Calculated properties

According to DFT (PBEsol), a neutral Mn-on-Sr antisite (site 3 of 3) in Sr3Mn2FeO9 (P3m1) (45-atom cell, from the pure elements) has a defect formation energy of 5.17 eV. At the DFT (r2SCAN) level, Li₂TlAsS₄ (No. 121) shows a lattice constant a of 6.634 Å and a lattice constant c of 8.245 Å. At the DFT (r2SCAN) level, a neutral selenium vacancy defect (site 1 of 2) in ordered HgS₀.₂₅Se₀.₅Te₀.₂₅ (No. 1) (32-atom cell) shows a mean outward shift of the defect site's first shell of neighbours of -0.201 Å and a largest shift of a host atom of 2.499 Å. At the DFT (r2SCAN) level, copper on a lattice site in tellurium (No. 152) (1 in 27) shows a substitution energy of 1.01 eV. At the vdW-DF2 level, the (100) Np₂Ni₂In surface (No. 127) (7.0 Å film) (remark: not the ground state) shows a net moment of 1.49 μB/atom. At the DFT (r2SCAN) level, zirconium on the vanadium site in TiV₂Pt₉ (No. 123) (1 in 8) shows a lattice constant a of 3.920 Å, a lattice constant c of 11.76 Å, a mean distance from the doped site to its 12 nearest neighbours of 2.807 Å and a change in volume per atom of 0.892 %. At the SOGGA level, MgRuO₄ (No. 13) (remark: doubtful: it includes the strain energy of another functional's geometry) shows an energy of formation of -1.48 eV/atom. According to DFT (PBEsol), the (112̄0) KNCO surface (No. 160) (10.4 Å film) has a surface energy of 0.17 J/m2. At the r2SCAN+SOC level, a neutral lanthanum vacancy defect (16-fold site) in La₂Pd₅Zn₂ (No. 123) (36-atom cell) shows a density of states within about 0.4 eV of the Fermi level of 0.355 states/eV per atom. At the DFT (r2SCAN) level, Mn₇As₄ (No. 187) (remark: doubtful) shows a density of states within about 0.4 eV of the Fermi level of 0.564 states/eV per atom. According to PBEsol+U, a neutral F interstitial in Tl2CrFeF6 (I4/mmm) (30-atom cell) has a net spin moment of the cell of 23 μB and a largest spin moment on one atom of 3.753 μB. At the DFT (r2SCAN) level, the (101) RhPd₄Zn₅ surface (No. 123) (5.9 Å film) shows a work function of 4.29 eV.